In2O3 (Ia-3) with Ge on 1.56% of the In sites (4.8×10²⁰ cm⁻³), periodic array of neutral dopants, site beside 6 O, at the undoped r2SCAN lattice, site symmetry -3, no spin-orbit coupling | TASK on r2SCAN geometries (remark: the same calculation in HSE06 missed its lab check; another form is close in energy, and other methods may prefer it) | Moss–Burstein shift from rigid-band filling of the pure host to the same electron concentration: 0.768 eV | rigid-band conductivity effective mass of the pure host at the same free-electron density: 0.345 m₀ | unscreened free-carrier plasma energy from rigid filling of the undoped host's conduction bands to the same electron concentration: 1.38 eV
clean Ta(110) single-crystal surface, ordered monolayer of the alkyne C14H26 (R-C≡CH → RCC* + ½ H2, R = dodecyl), 3.72 molecules/nm², 2 per cell | rev-vdW-DF2 (remark: this kind of calculation missed its lab check) | film thickness from the topmost atom of the uncoated substrate to the topmost atom of the monolayer, ignoring hydrogen: 12.0 Å
Ge (germanium), O(i)-Ga(Ge) complex, at the measured lattice, charge -1, C1 but nearly Cs symmetry, local vibrational mode: the highest of 2, an asymmetric Ge-O-Ge stretch | r2SCAN | fractional contribution of the defect's oxygen atom to the kinetic energy of the mode: 0.91 | mode KE fraction on one Ge (1.77 Å from defect O): 0.05 | mode KE fraction on one Ge (1.79 Å from defect O): 0.04 | angle between ⟨111⟩ and the displacement of the defect O atom: 1 °
bilayer of SnSSe (Se-Sn-S from the bottom) on SnSSe (S-Sn-Se from the bottom) in AbC AcB stacking, site order: bottom to top, uppercase = anion | rev-vdW-DF2 with spin-orbit coupling (remark: not checked against measurements) | valence-band maximum (VBM) at Γ vs. vacuum above the slab: -6.292 eV | layer-resolved VBM weight (layer 1, numbered bottom to top): 55 % | layer-resolved VBM weight (layer 2, numbered bottom to top): 46 % | CBM at M vs. vacuum (top surface): -5.732 eV | CBM weight on layer 1 from the bottom: 37 % | CBM weight on layer 2 from the bottom: 63 %
elementary step HCOOH* → HCO* + OH* on Ru(10-15) at an O precoverage of 8.9 nm⁻², in-plane cell area 1.35 nm² | harmonic transition-state theory on rev-vdW-DF2 (remark: this method missed its lab check on clean surfaces' barriers; the barrier may be too high, as the path starts above the reactants' lowest state; the layer rearranges into a higher form than its reference, and a lower one may exist; the search may have missed a lower arrangement of the layer; any barrier to entering the layer is left out) | log10(reaction probability per collision from the gas) at 300 °C, site blocking by the layer ignored: -7.0
cubic ordered In0.25Al0.75As in P-43m, W(In) center, alloy with ordered site occupancies | r2SCAN with HSE06 band edges (remark: spin-orbit coupling matters here, and is left out; less sure for a partly filled d or f shell) | E(0/+) - E_VBM: 1.38 eV | E_CBM - E(0/+): 0.77 eV | E(-/0) - E_VBM: 1.97 eV | E_CBM - E(-/0): 0.19 eV
bare β-Si3N4 (0001) surface, C atom (bonded to 3 H and N; C-N 1.47 Å; one of 9 alike) of intact adsorbed Ta(NMe2)5, surface concentration Γ = 0.67 nm⁻² | r2SCAN on r2SCAN+rVV10 geometries (remark: the surface is metastable, as it has a lower form; at best metastable, as a reacted form is lower) | ground-state q_Bader(C): 0.38 e | Bader charge on core-ionised C, counting the hole's positive charge: -0.75 e | increase in the adsorbate's Bader electron population with the core hole (an overestimate of the charge transfer): 0.21 | range of initial-state C 1s core-level shifts among like atoms (max − min): 0.71 eV
amorphous In-Ga-Zn oxide (In:Ga:Zn = 1:1:4), O atom (neighbours Ga at 1.87 Å (which has 4 O), Zn at 1.94 Å (4 O), In at 2.13 Å (5 O); 2.86 Å from the defect) at an O vacancy (charge +2; the missing O was bonded to 1 In and 2 Zn; nearest metals Zn at 1.9 Å, Zn at 2.2 Å, Zn at 2.6 Å, In at 3.0 Å and In at 3.4 Å) | r2SCAN (remark: not checked against measurements; a learned potential made the glass; without the cell's charged background, about 0.2 eV higher per unit of positive charge; with the core hole its sign may differ) | O 1s binding energy shift in the initial-state approximation, relative to the O mean in the pristine film: -0.21 eV | initial-state ΔBE(O 1s) vs. the same atom without the defect: -0.68 eV